When a C atom (bonded to 2 O, and to O of the surface) of intact adsorbed CO2 on hydroxylated monoclinic HfO2(001), with 7.6 bridging OH per nm² (coverage 0.95 per nm²) is calculated with r²SCAN ΔSCF on r²SCAN+rVV10 geometries (remark: its lab check passed, but had no case like this; a bond of the surface opens), the E<sub>B</sub>(C 1s) (adsorbate-free surface E<sub>vac</sub> = 0, calibrated to one experimental line) is 294.25 eV.
When a C atom (in C5H12CuNO; bonded to 3 H and N; 1.3 Å above the adsorbate-free surface's top heavy atom) of the adsorbed product of the step O-H* + Cu(dmap)2 → O-Cu(dmap)* + Hdmap (dmap = 1-dimethylamino-2-propoxo) on α-cristobalite SiO2(101) with 4.9 single silanols per nm² (coverage 0.61 per nm²) is calculated with r²SCAN ΔSCF on r²SCAN+rVV10 geometries (remark: its lab check passed, but had no case like this; the product may have lower forms), the E<sub>B</sub>(C 1s) (adsorbate-free surface E<sub>vac</sub> = 0, calibrated to one experimental line) is 291.73 eV.
We ran r²SCAN ΔSCF on r²SCAN+rVV10 geometries on a C atom (in C6H14N; bonded to H, N and 2 C; one of 2 alike) of the adsorbed product of the step SiH3* → SiH2* + H* (earlier: SiH3(NiPr2) dissociates at its bond to NiPr2) on bare (10-10) facet of hexagonal wurtzite ZnO (coverage 0.75 × 10¹⁴ cm⁻²) (remark: its lab check passed, but had no case like this; the product may have lower forms) and found that its E<sub>B</sub>(C 1s) (adsorbate-free surface E<sub>vac</sub> = 0, calibrated to one experimental line) is 290.04 eV.
We ran PBEsol ΔSCF on r²SCAN+rVV10 geometries on a C atom (bonded to O and W; one of 6 alike) of intact adsorbed W(CO)6 on bare anatase TiO2(101) (coverage 0.86 per nm²) (remark: its lab check passed, but had no case like this) and found that its E<sub>B</sub>(C 1s) (adsorbate-free surface E<sub>vac</sub> = 0, calibrated to one experimental line) is 293.12 eV.
When a C atom (bonded to 2 H, C and Ga, and to Zr of the surface) of intact adsorbed GaEt3 on ZrO<sub>2</sub>(-111) (monoclinic, clean surface) (coverage 0.75 × 10¹⁴ cm⁻²) is calculated with PBEsol ΔSCF on r²SCAN+rVV10 geometries (remark: its lab check passed, but had no case like this), the E<sub>B</sub>(C 1s) (adsorbate-free surface E<sub>vac</sub> = 0, calibrated to one experimental line) is 288.70 eV.
When a C atom (in C6H14N; bonded to H, N and 2 C; C-N 1.49 Å, C-C 1.53 to 1.54 Å) of the adsorbed product of the step SiH3(NiPr2) → SiH3* + NiPr2* on Mo(110), with half a layer of O in threefold hollows (2×1) (coverage 0.89 per nm²) is calculated with r²SCAN ΔSCF on r²SCAN+rVV10 geometries (remark: its lab check passed, but had no case like this; the product may have lower forms), the E<sub>B</sub>(C 1s) (E<sub>F</sub> = 0, calibrated to one experimental line) is 285.19 eV.
We ran r²SCAN ΔSCF on r²SCAN+rVV10 geometries on a C atom (in C4H10O2Si; bonded to 3 H and C; one of 2 alike) of the adsorbed product of the step O-H* + O-Si(OEt)3* → (O)2Si(OEt)2* + EtOH (earlier: Si(OEt)4 binds at O-H and loses OEt as EtOH) on hydroxylated α-Al2O3(0001), with 15.3 bridging OH per nm² (coverage 0.73 per nm²) (remark: its lab check passed, but had no case like this; the product may have lower forms) and found that its E<sub>B</sub>(C 1s) (adsorbate-free surface E<sub>vac</sub> = 0, calibrated to one experimental line) is 289.44 eV.
We ran r²SCAN ΔSCF on r²SCAN+rVV10 geometries on a C atom (bonded to H and 2 C, and to 2 Co of the surface) of intact adsorbed CoCp2 on bare Co(0001) surface (coverage 1.19 × 10¹⁴ cm⁻²) (remark: its lab check passed, but had no case like this; partly dissociated, with a bond stretched by over 18%; at best metastable, as a reacted form is lower) and found that its E<sub>B</sub>(C 1s) (E<sub>F</sub> = 0, calibrated to one experimental line) is 284.57 eV.
When a C atom (bonded to 3 H and C; C-C 1.53 Å) of intact adsorbed GaEt3 on adsorbate-free β-Si<sub>3</sub>N<sub>4</sub>(0001) (coverage 0.67 × 10¹⁴ cm⁻²) is calculated with HSE06 ΔSCF on r²SCAN+rVV10 geometries (remark: its lab check passed, but had no case like this; the surface is metastable, as it has a lower form; partly dissociated, with a bond stretched by over 18%; at best metastable, as a reacted form is lower), the E<sub>B</sub>(C 1s) (adsorbate-free surface E<sub>vac</sub> = 0, calibrated to one experimental line) is 290.70 eV.
We ran r²SCAN ΔSCF on r²SCAN+rVV10 geometries on a C atom (in C6H18N3Sn; bonded to 3 H and N; one of 6 alike) of the adsorbed product of the step Sn(NMe2)4 → Sn(NMe2)3* + NMe2* on bare, unpassivated (100) TiN (coverage 0.86 × 10¹⁴ cm⁻²) (remark: its lab check passed, but had no case like this; the product may have lower forms; the hole is probably overscreened in this small cell) and found that its E<sub>B</sub>(C 1s) (E<sub>F</sub> = 0, calibrated to one experimental line) is 286.36 eV.
We ran PBEsol ΔSCF on r²SCAN+rVV10 geometries on a C atom (in C3H7O; bonded to H, O and 2 C) of reacted iPrOH (split into C3H7O (on Ti) and H (on Ti)) on bare Ti(0001) (coverage 0.84 per nm²) (remark: its lab check passed, but had no case like this; other products may be lower) and found that its E<sub>B</sub>(C 1s) (E<sub>F</sub> = 0, calibrated to one experimental line) is 286.73 eV.
We ran RPBE ΔSCF on r²SCAN+rVV10 geometries on a C atom (bonded to 3 H and C; C-C 1.53 Å; one of 3 alike) of intact adsorbed Hf(NEtMe)4 on (2×2)-O/Ru(0001) (0.25 ML, hcp hollow) (coverage 0.57 × 10¹⁴ cm⁻²) (remark: its lab check passed, but had no case like this; the hole is probably overscreened in this small cell; a charge-transfer final state, so the main line may lie higher) and found that its E<sub>B</sub>(C 1s) (E<sub>F</sub> = 0, calibrated to one experimental line) is 285.68 eV.